MoW2C (space group No. 63) by WC -> mean density of states in a window of roughly ±0.2 eV centred on E_F 0.562 states/eV per atom
SnCd3Se4 (space group I4/mmm), -3% biaxial strain in the (001) plane by SOGGA11 -> mean density of states in a window of roughly ±0.2 eV centred on E_F 0.164 states/eV per atom, strain-induced change in total energy 25.05 meV/atom, direction-averaged in-plane stress σ_ip (positive for tension) -5.634 GPa
MgPt2Al (space group No. 123), +0.5% uniaxial strain along [001] by r2SCAN -> mean density of states in a window of roughly ±0.2 eV centred on E_F 0.260 states/eV per atom, mean magnitude of the group velocity on the Fermi surface 7.984 10⁵ m/s, strain-induced change in total energy 0.136 meV/atom, applied uniaxial stress (σ > 0 for tension) 0.707 GPa
Cr3B4 (space group Immm), -0.8% uniaxial strain along [001] by PBEsol -> mean density of states in a window of roughly ±0.2 eV centred on E_F 0.651 states/eV per atom, strain-induced change in total energy 0.935 meV/atom, applied uniaxial stress (σ > 0 for tension) -4.652 GPa
Ta6FeBi2 (space group No. 189) by r2SCAN -> mean density of states in a window of roughly ±0.2 eV centred on E_F 0.610 states/eV per atom
PdAgZnIn (space group No. 216) by optB86b-vdW -> mean density of states in a window of roughly ±0.2 eV centred on E_F 0.286 states/eV per atom, mean magnitude of the group velocity on the Fermi surface 12.27 10⁵ m/s
LiIn2BiSe2 (space group No. 119) by LDA -> mean density of states in a window of roughly ±0.2 eV centred on E_F 0.121 states/eV per atom
Ca2Ag2PbSn3 (space group No. 8), at 0.5 GPa by r2SCAN -> mean density of states in a window of roughly ±0.2 eV centred on E_F 0.300 states/eV per atom
AgCo4 (space group No. 87) by MS1 -> mean density of states in a window of roughly ±0.2 eV centred on E_F 0.708 states/eV per atom, spin polarisation near the Fermi level -59.47 %, maximum site-projected spin moment 1.830 μB
LaYNi4Ga2 (space group No. 187) by PBEsol -> mean density of states in a window of roughly ±0.2 eV centred on E_F 0.622 states/eV per atom, G_VRH 37.98 GPa, VRH Young's modulus 100.5 GPa, stiffness matrix element C11 191.1 GPa, stiffness matrix element C12 88.00 GPa, stiffness matrix element C13 57.69 GPa
U2CoPtSn (space group Pmc21) by LDA -> mean density of states in a window of roughly ±0.2 eV centred on E_F 2.127 states/eV per atom, spin polarisation near the Fermi level 62.93 %, maximum site-projected spin moment 1.408 μB
CsKRhF6 (space group No. 156), +1.5% shear strain between [0001] and [1-100] by PBEsol -> mean density of states in a window of roughly ±0.2 eV centred on E_F 0.862 states/eV per atom, spin polarisation near the Fermi level -98.76 %, maximum site-projected spin moment 0.532 μB, strain-induced change in total energy 0.098 meV/atom, shear stress τ 0.115 GPa
Ti3NiGe2Si2 (space group Pmm2) by r2SCAN -> mean density of states in a window of roughly ±0.2 eV centred on E_F 0.483 states/eV per atom
PdCu4In (space group No. 216) by WC -> mean density of states in a window of roughly ±0.2 eV centred on E_F 0.329 states/eV per atom
Cr5Cu (space group P4/mmm) by BEEF-vdW -> mean density of states in a window of roughly ±0.2 eV centred on E_F 1.063 states/eV per atom
Ir7Pb (space group No. 225) by HSE06 (remark: doubtful) -> mean density of states in a window of roughly ±0.2 eV centred on E_F 0.462 states/eV per atom
CaMg2Ir (space group No. 63), +1% biaxial strain in the (001) plane by PBEsol -> mean density of states in a window of roughly ±0.2 eV centred on E_F 0.405 states/eV per atom, strain-induced change in total energy 1.203 meV/atom, direction-averaged in-plane stress σ_ip (positive for tension) 0.908 GPa
AlBN2 (space group P21/m) by r2SCAN+rVV10 -> mean density of states in a window of roughly ±0.2 eV centred on E_F 0.165 states/eV per atom
Ag5Sn (space group No. 38) by vdW-DF -> mean density of states in a window of roughly ±0.2 eV centred on E_F 0.282 states/eV per atom
Ni3Co2 (space group No. 65), on the lattice of Rh3Co2 by BEEF-vdW -> mean density of states in a window of roughly ±0.2 eV centred on E_F 1.464 states/eV per atom, spin polarisation near the Fermi level -77.78 %, maximum site-projected spin moment 1.878 μB
ZrTaNi2Ge4 (space group P4mm) by PBEsol -> mean density of states in a window of roughly ±0.2 eV centred on E_F 0.753 states/eV per atom
AmO2 (space group Fm-3m) by AM05+U (remark: doubtful) -> mean density of states in a window of roughly ±0.2 eV centred on E_F 0.545 states/eV per atom, mean magnitude of the group velocity on the Fermi surface 3.199 10⁵ m/s, spin polarisation near the Fermi level 100 %
MAX-phase Zr2InN, +2.25% shear strain between [0001] and [1-100] by MS-B86bl -> mean density of states in a window of roughly ±0.2 eV centred on E_F 0.405 states/eV per atom
TaVCo3Cu (space group R3m) by WC -> mean density of states in a window of roughly ±0.2 eV centred on E_F 1.263 states/eV per atom